Simulation summary

| crystal | space group | system | method | remark | result |
|---|---|---|---|---|---|
| Cu2Al3 | Immm | +1.6% axial strain along [100] at fixed cross-section | PW91 | - | density of electronic states g(E) within roughly 0.2 eV on either side of the Fermi level 0.349 states/eV per atom |
| TaSbO5 | Pm | - | MACE-MPA-0 (machine-learned potential) | doubtful; without LO-TO splitting | ω_max(Γ) 854 cm^-1 |